Calculated properties

formula & symmetry & functional & result \\
\hline
triclinic C$_{12}$H$_{12}$N$_{2}$O$_{16}$Yb$_{2}$ & P-1, No. 2 & r2SCAN+rVV10 & electrons per atom (filled shells, Yb 4f) 13; band centre from the valence band top (filled shells, Yb 4f) -1.34 eV; electrons per atom (filled shells, C 2p) 2.2; band centre from the valence band top (filled shells, C 2p) -5.61 eV; electrons per atom (filled shells, O 2p) 4.7; band centre from the valence band top (filled shells, O 2p) -3.29 eV \\
hexagonal ClLi$_{10}$N$_{3}$ & P-6m2, No. 187 & r²SCAN & hole mass (in the ab plane) 2.5 m_e; hole mass (along c) 3.0 m_e \\
rhombohedral GeLa$_{8}$S$_{3}$Se$_{4}$ & R-3m, No. 166 & r2SCAN+rVV10 & bulk modulus 76 GPa \\
tetragonal Co$_{2}$LaZr$_{2}$ & I4/mmm, No. 139 & r²SCAN & theoretical band gap 0.00 eV \\